First-principles data

Si2S3O in C2, (010)-plane biaxial strain: +3%, cell clamped out of plane by PET-OMAD-S (machine-learned potential) (remark: without LO-TO splitting) → highest optical phonon frequency at Γ 930 cm-1
MgPt5As in P4/mmm by MACE-MPA-0 (machine-learned potential) (remark: without LO-TO splitting) → highest optical phonon frequency at Γ 251 cm-1
Ti4TaRu3Al2 in P4mm by GGA-PBEsol (remark: without LO-TO splitting) → highest optical phonon frequency at Γ 340 cm-1
Ga5As4Bi in Imm2 by GFN1-xTB (tight binding) (remark: without LO-TO splitting) → highest optical phonon frequency at Γ 215 cm-1
InGa3Sb3As in Pmm2 by r²SCAN (remark: without LO-TO splitting) → highest optical phonon frequency at Γ 237 cm-1
HgGa4As4Te in R3m by GGA-PBEsol (remark: without LO-TO splitting) → highest optical phonon frequency at Γ 256 cm-1
InBi in P4/nmm by HSEsol (remark: without LO-TO splitting) → highest optical phonon frequency at Γ 132 cm-1
Nb2AlC in R-3m, biaxially strained by +3% in the (0001) plane by HSE (remark: without LO-TO splitting) → highest optical phonon frequency at Γ 635 cm-1
RbPtO6Br in P312 by GGA-PBEsol (remark: without LO-TO splitting) → highest optical phonon frequency at Γ 674 cm-1
CuSn2 in Fm-3m by HSE (remark: without LO-TO splitting) → highest optical phonon frequency at Γ 126 cm-1
BaCu2TiO3Se in P1 by r²SCAN (remark: without LO-TO splitting) → highest optical phonon frequency at Γ 712 cm-1
Ba2VO4 in I4/mmm by GGA-PBEsol (remark: without LO-TO splitting) → highest optical phonon frequency at Γ 494 cm-1